At the PBEsol ΔSCF on r2SCAN+rVV10 geometries level, a C atom (in C4F4; bonded to 2 F and C) of reacted hexafluorobutadiene (split into 2 × F (on Al) and C4F4 (on Al and Ni)) on clean (110) surface of NiAl (surface concentration Γ = 1.08 nm⁻²) (remark: not checked against measurements; other products may be lower) shows a C 1s binding energy shift with respect to C bound to 2 F and another C in gaseous C$_{4}$F$_{6}$ (adsorbate-free surface's work function added) of -3.19 eV. According to HSE06 ΔSCF on r2SCAN+rVV10 geometries, a C atom (in C5H7O2; bonded to 2 C and O) of reacted acetylacetone (enol) (split into C5H7O2 (on Al and N) and H (on N)) on bare AlN(10-10) (coverage 1.08 per nm²) (remark: not checked against measurements; other products may be lower) has a C 1s XPS chemical shift with respect to the C atom of gaseous acetylacetone that is bonded to O and 2 C and lies 1.31, 1.38 and 1.49 Å from its non-hydrogen neighbours of -2.67 eV. According to r2SCAN ΔSCF on r2SCAN+rVV10 geometries, a C atom (bonded to 3 H and C; one of 4 alike) of intact adsorbed SiH3(NiPr2) on clean NiSi(010) surface (indexed in Pnma with b as the shortest axis) (surface concentration Γ = 0.89 nm⁻²) (remark: not checked against measurements; the thin slab distorts; the surface is metastable, as it has a lower form) has a C 1s binding energy shift with respect to C bound to 3 H and another C in gaseous SiH$_{3}$(NiPr$_{2}$) (adsorbate-free surface's work function added) of -0.82 eV, an initial-state contribution to the C 1s core-level shift relative to C bonded to 3 H and C in gas-phase SiH$_{3}$(NiPr$_{2}$) (work function of the adsorbate-free surface added) of 1.46 eV and a final-state contribution ΔE$_{final}$ to the C 1s BE shift from C bonded to 3 H and C in gaseous SiH$_{3}$(NiPr$_{2}$) (vacuum-referenced by adding the adsorbate-free surface's work function) of -2.28 eV. At the r2SCAN ΔSCF on r2SCAN+rVV10 geometries level, a C atom (in C16H41HfN4; bonded to 2 H, N and C; one of 8 alike) of reacted Hf(NEt2)4 (turned into C16H41HfN4 (with H from the slab, on O)) on α-cristobalite SiO$_{2}$(101) with 4.9 Q³ silanols/nm² (surface concentration Γ = 0.61 nm⁻²) (remark: not checked against measurements; other products may be lower) shows a core-level C 1s binding-energy shift (relative to C bonded to 2 H, N and C in gaseous Hf(NEt2)4) of -0.18 eV, an initial-state part of the C 1s shift (relative to C bonded to 2 H, N and C in gaseous Hf(NEt2)4) of 0.36 eV and a final-state (screening) part of the C 1s shift (relative to C bonded to 2 H, N and C in gaseous Hf(NEt2)4) of -0.54 eV. At the PBEsol ΔSCF on r2SCAN+rVV10 geometries level, a C atom (in CH; bonded to H, and to O and Ir of the surface) of reacted CH2 (split into CH (on Ir and O) and H (on Ir)) on Ir(111) surface with a 1/4 ML (2×2) oxygen overlayer in fcc hollow sites (surface concentration Γ = 0.98 nm⁻²) (remark: not checked against measurements; other products may be lower) shows a shift in C 1s core ionisation energy (binding energy plus adsorbate-free surface work function) relative to carbon attached to 4 H in CH$_{4}$ gas of 0.16 eV. According to PBEsol ΔSCF on r2SCAN+rVV10 geometries, a C atom (in C2H7GaN; bonded to 3 H and C) of the adsorbed product of the step N-GaEt2* + NH3 → N-GaEt(NH2)* + C2H6 (earlier: GaEt3 binds at N-H and loses Et as C2H6) on β-Si$_{3}$N$_{4}$(0001) slab terminated by 6.0 NH$_{2}$ and 6.0 NH per square nanometer of surface (surface concentration Γ = 0.67 nm⁻²) (remark: not checked against measurements; the product may have lower forms) has a C 1s CLS (zero at C attached to 3 H and C in gas-phase Et3Ga) of -1.45 eV. According to PBEsol ΔSCF on r2SCAN+rVV10 geometries, a C atom (bonded to H, 2 C and Hf; one of 10 alike) of intact adsorbed HfCp2Cl2 on bare Cu(111) (coverage 1.14 per nm²) (remark: not checked against measurements) has a core-level C 1s binding-energy shift (relative to C bonded to H, 2 C and Hf in gaseous HfCp2Cl2, after adding the adsorbate-free surface's work function) of -0.89 eV. At the r2SCAN ΔSCF on r2SCAN+rVV10 geometries level, a C atom (in C3H5O2; bonded to 2 H and 2 C) of reacted EtCOOH (split into C3H5O2 (on Zr) and H (on O)) on monoclinic ZrO$_{2}$($\bar{1}$11) hydroxylated to 4.5 bridged OH groups/nm² (surface concentration Γ = 0.75 nm⁻²) (remark: not checked against measurements; other products may be lower) shows a core-level C 1s binding-energy shift (relative to C bonded to 2 H and 2 C in gaseous EtCOOH) of -1.56 eV, an initial-state part of the C 1s shift (relative to C bonded to 2 H and 2 C in gaseous EtCOOH) of -0.30 eV and a final-state (screening) part of the C 1s shift (relative to C bonded to 2 H and 2 C in gaseous EtCOOH) of -1.26 eV. At the HSE06 ΔSCF on r2SCAN+rVV10 geometries level, a C atom (in CH2O; bonded to 2 H and O, and to O of the surface) of reacted HCHO (turned into CH3O2 (with OH from the slab, on Hf)) on amorphous HfO$_{2}$ with 6.7 OH groups/nm² (surface concentration Γ = 0.84 nm⁻²) (remark: not checked against measurements; one small patch, and a learned potential made the glass; other products may be lower) shows a C 1s core-level shift with respect to gaseous HCHO (its C bound to 2 H and O) of -2.66 eV. According to RPBE ΔSCF on r2SCAN+rVV10 geometries, a C atom (in C2H5; bonded to 2 H and C, and to 3 Ru of the surface) of reacted GaEt3 (split into C2H5Ga (on Ru) and 2 × C2H5 (on Ru)) on clean Ru(0001) surface (surface concentration Γ = 0.99 nm⁻²) (remark: not checked against measurements; other products may be lower) has a core-level C 1s binding-energy shift (relative to C bonded to 2 H, C and Ga in gaseous GaEt3, after adding the adsorbate-free surface's work function) of -0.07 eV. According to PBEsol ΔSCF on r2SCAN+rVV10 geometries, a C atom (in C3H9HfO3; bonded to 3 H and O; one of 3 alike) of the adsorbed product of the step O-H* + Hf(OMe)4 → O-Hf(OMe)3* + MeOH on hydroxylated α-Al$_{2}$O$_{3}$(0001) slab carrying 15.3 bridging OH groups per square nanometer of surface (surface concentration Γ = 0.73 nm⁻²) (remark: not checked against measurements; the product may have lower forms) has a C 1s binding energy shift relative to C bonded to 3 H and O in gas-phase Hf(OMe)4 of -1.60 eV. At the HSE06 ΔSCF on r2SCAN+rVV10 geometries level, a C atom (bonded to 3 H and N; one of 6 alike) of intact adsorbed ZrCp(NMe2)3 on bare Si(100), with buckled dimers (p(2×2)) (coverage 0.85 per nm²) (remark: not checked against measurements; partly dissociated, with a bond stretched by over 18%) shows a C 1s binding energy shift with respect to C bound to 3 H and one N in gas-phase CpZr(NMe2)3 of 0.46 eV. At the PBEsol ΔSCF on r2SCAN+rVV10 geometries level, a C atom (bonded to 3 H and C; one of 3 alike) of intact adsorbed GaEt3 on amorphous InGaZnO4 with 6.9 OH per nm² (coverage 0.86 per nm²) (remark: not checked against measurements; one small patch, and a learned potential made the glass; the surface is metastable, as it has a lower form) shows a C 1s CLS (zero at C attached to 3 H and C in gas-phase Et3Ga) of -1.19 eV. According to RPBE ΔSCF on r2SCAN+rVV10 geometries, a C atom (bonded to O and 2 C) of intact adsorbed acetylacetone (enol) on clean (100) surface of TiN (surface concentration Γ = 0.86 nm⁻²) (remark: not checked against measurements) has a core-level C 1s binding-energy shift (relative to C bonded to O and 2 C in gaseous Hacac, 1.25, 1.43 and 1.50 Å from its heavy neighbours, after adding the adsorbate-free surface's work function) of -4.12 eV. At the PBEsol ΔSCF on r2SCAN+rVV10 geometries level, a C atom (in C2H5S; bonded to 2 H, C and S) of reacted EtSH (split into C2H5S (on In) and H (on O)) on bare bixbyite In2O3(111) (coverage 0.56 per nm²) (remark: not checked against measurements; other products may be lower) shows a core-level C 1s binding-energy shift (relative to C bonded to 2 H, C and S in gaseous EtSH) of -1.07 eV. At the PBEsol ΔSCF on r2SCAN+rVV10 geometries level, a C atom (bonded to 3 H and N; one of 3 alike) of intact adsorbed NMe3 on pristine CoSi$_{2}$(111) terminated by a complete Si–Co–Si triple layer (surface concentration Γ = 0.91 nm⁻²) (remark: not checked against measurements) shows a core-level C 1s binding-energy shift (relative to C bonded to 3 H and N in gaseous NMe3, after adding the adsorbate-free surface's work function) of -0.30 eV.